Simulation summary

SiTe2F5 (C2/m) by HSE06+D3(BJ) => N(E) within ~0.2 eV of E_F 0.135 states/eV per atom